Calculated properties

PBEsol on rescaled r²SCAN geometries run on Ti2N (P42/mnm), chlorine trapped by the titanium vacancy, Cl next to 5 Ti and 4 N (remark: not checked against measurements; the lowest interstitial has a host atom off its site, which may take a high barrier to reach; in the undisturbed crystal it would dissolve less, bind to vacancies more strongly and perhaps move faster) finished: interstitial Cl–vacancy binding energy without zero-point correction (positive = attractive) = 2.41 eV, trapping energy of interstitial chlorine at the vacancy (positive if trapping is favourable, including r2SCAN zero-point energy) = 2.43 eV